Computed values

| crystal | symmetry | case | method | remark | result |
|---|---|---|---|---|---|
| α-quartz SiO₂ | - | F–C defect pair (F_O–C_Si), charge -1, C1 symmetry, local vibrational mode: the highest of 3, in a phonon gap | DFT-r2SCAN | its lab check passed, but had no case like this | ¹²C→¹³C isotope shift of the harmonic frequency for the defect's C atom -4.4 cm-1 |
| diamond cubic Si | No. 227 | N–Sb defect pair (Nᵢ–Sb_Si), charge +2, Cs symmetry, local vibrational mode: the highest of 2, mainly a stretch of Si-N | DFT-r2SCAN | - | harmonic ¹⁴N → ¹⁵N isotope shift for the defect N atom -21.4 cm-1; ²⁸Si→³⁰Si isotope shift of the harmonic frequency for one Si atom 1.70 Å from the defect's N -6.8 cm-1 |
| sinoite (Si₂N₂O) | - | H–P defect pair (Hᵢ–P_Si), charge 0, C1 symmetry, local vibrational mode: the highest of 4, mainly a stretch of P-H | DFT-r2SCAN | - | H→D isotope shift of the defect's harmonic vibrational frequency -660.5 cm-1; harmonic isotopic frequency ratio ω_H/ωD (D substituted for the H atom of the defect) 1.394 |
| polar orthorhombic HfO₂ | No. 29 | H interstitial (Hᵢ), charge -1, C1 symmetry, local vibrational mode: the 2nd highest of 3 | DFT-r2SCAN | - | H→D isotope shift of the defect's harmonic vibrational frequency -370.3 cm-1; harmonic isotopic frequency ratio ω_H/ωD (D substituted for the H atom of the defect) 1.383 |
| 4H-SiC | - | H–Be defect pair (Hᵢ–Be_Si), 4H polytype, charge -1, nearly C3v symmetry, local vibrational mode: the 3rd highest of 4, in a phonon gap | DFT-r2SCAN | its lab check passed, but had no case like this | H→D isotope shift of the defect's harmonic vibrational frequency -11.5 cm-1; harmonic isotopic frequency ratio ω_H/ωD (D substituted for the H atom of the defect) 1.017; ¹²C→¹³C isotope shift of the harmonic frequency for one C atom 1.07 Å from the defect's H -12.4 cm-1 |
| β-Si₃N₄ | - | H–Ti defect pair (Hᵢ–Ti_Si), charge -1, Cs symmetry, local vibrational mode: the highest of 8, mainly a stretch of Ti-H | DFT-r2SCAN | - | H→D isotope shift of the defect's harmonic vibrational frequency -465.9 cm-1; harmonic isotopic frequency ratio ω_H/ωD (D substituted for the H atom of the defect) 1.370 |
| hexagonal GaN | - | N–Al defect pair (Nᵢ–Al_Ga), charge -1, C1 symmetry, local vibrational mode: the 5th highest of 8, in a phonon gap | DFT-r2SCAN | its lab check passed, but had no case like this | harmonic ¹⁴N → ¹⁵N isotope shift for the defect N atom -2.0 cm-1; Δω_harm (¹⁴N → ¹⁵N, one N at 1.49 Å from the defect N) -3.6 cm-1 |
| m-ZrO₂ | - | H–Si defect pair (Hᵢ–Si_Zr), charge -1, C1 symmetry, local vibrational mode: the 4th highest of 6, a bend or wag of H across its bond to Si | DFT-r2SCAN | its lab check passed, but had no case like this | change in harmonic wavenumber when the defect's silicon-28 atom is replaced by silicon-30 -7.6 cm-1; harmonic wavenumber shift Δν for ¹⁸O-for-¹⁶O substitution at one oxygen atom 1.63 Å from the defect's silicon -7.5 cm-1 |